Crystal & Symmetry & System & Theory & Result \\
\hline
tetragonal Pd$_{5}$Au$_{2}$Al & I4/mmm, No. 139 & V$_\text{Pd}^{0}$ center (next to 4 Al and 8 Pd), 32-atom cell & GAM & density of states N(E) averaged over approximately E$_{F}$ ± 0.4 eV 0.671 states/eV per atom \\
hexagonal IrCu$_{3}$ & P6$_{3}$/mmc, No. 194 & V$_\text{Ir}^{0}$ center, 24-atom cell & r2SCAN-L & density of states N(E) averaged over approximately E$_{F}$ ± 0.4 eV 0.819 states/eV per atom \\
fcc Co & - & Be$_\text{Co}$ center, 1 in 27 & DFT-PBEsol & density of states N(E) averaged over approximately E$_{F}$ ± 0.4 eV 1.123 states/eV per atom; electron spin polarization in an energy window around E$_{F}$ -57.06 %; total magnetic moment per cell 40.68 Bohr magnetons; maximum local spin moment 1.619 Bohr magnetons \\
ScHf2Rh4Zn & R-3m & Al substituting for Zn, 1 in 4 & r2SCAN+D3(BJ)-ATM & density of states N(E) averaged over approximately E$_{F}$ ± 0.4 eV 0.550 states/eV per atom \\
tetragonal Ru$_{3}$FeGa$_{2}$ & P4/mmm, No. 123 & - & DFT-r2SCAN & density of states N(E) averaged over approximately E$_{F}$ ± 0.4 eV 0.780 states/eV per atom; maximum local spin moment 3.042 Bohr magnetons \\
rhombohedral Sc$_{4}$PdCu$_{2}$Ga & R$\bar{3}$m, No. 166 & - & DFT-PBEsol & density of states N(E) averaged over approximately E$_{F}$ ± 0.4 eV 0.734 states/eV per atom \\
α-TiCr$_{2}$ & - & Mo$_\text{Ti}$ center, 1 in 8 & DFT-HSE06 & density of states N(E) averaged over approximately E$_{F}$ ± 0.4 eV 0.385 states/eV per atom \\
Ta8Ir & I4/mmm & neutral Ta vacancy (14-fold site), 27-atom cell & DFT-r2SCAN & density of states N(E) averaged over approximately E$_{F}$ ± 0.4 eV 0.954 states/eV per atom \\
hexagonal LaRu$_{2}$Ga$_{3}$ & P6/mmm, No. 191 & V$_\text{La}^{0}$ center, 36-atom cell & DFT-r2SCAN & density of states N(E) averaged over approximately E$_{F}$ ± 0.4 eV 0.738 states/eV per atom \\
La2YSb2 & P4/mbm & neutral La vacancy, 30-atom cell & DFT-PBEsol & density of states N(E) averaged over approximately E$_{F}$ ± 0.4 eV 0.831 states/eV per atom \\
hexagonal Y$_{2}$CuGeBi & P6$_{3}$/mmc, No. 194 & V$_\text{Y}^{0}$ center, 30-atom cell & DFT-r2SCAN & density of states N(E) averaged over approximately E$_{F}$ ± 0.4 eV 0.354 states/eV per atom \\
tetragonal YNb$_{2}$Fe$_{2}$ & I4/mmm, No. 139 & Nb$_\text{Fe}^{0}$ center, 25-atom cell & DFT-r2SCAN & density of states N(E) averaged over approximately E$_{F}$ ± 0.4 eV 0.779 states/eV per atom \\